DFT results

With r²SCAN+rVV10, we obtain for rhombohedral SnIn₈Hg₂Se₃S₁₃ (space group R3m, rhombohedral) a theoretical density of 5.41 g cm⁻³ and an E_coh per atom of 3.41 eV atom⁻¹.

With DFT (r2SCAN), we obtain for TiWC2 (space group P63/mmc) a theoretical density of 10.51 g cm⁻³, an energy relative to the most stable decomposition products of 10 meV atom⁻¹, an E_coh per atom of 7.57 eV atom⁻¹ and a DOS(E_F) of 0.09 per eV per atom.